DFT results

| compound | case | theory | remark | initial-state chemical shift of the O 1s binding energy from its mean in the defect-free film [eV] | change in the atom's initial-state O 1s binding energy on introducing the defect [eV] |
|---|---|---|---|---|---|
| amorphous InGaZnO₄ with a low mass density of 5.24 g cm⁻³ | O atom (neighbours Ga at 1.85 Å (which has 4 O), Zn at 1.94 Å (4 O), In at 2.15 Å (4 O); 2.47 Å from the defect) at an O vacancy (charge +2; the missing O was bonded to 1 In, 1 Ga and 1 Zn; nearest metals In at 2.3 Å, Zn at 2.4 Å, Ga at 2.8 Å, In at 3.1 Å and Ga at 3.4 Å) | r²SCAN | not checked against measurements; a learned potential made the glass; without the cell's charged background, about 0.2 eV higher per unit of positive charge; with the core hole its sign may differ | 0.93 | 1.24 |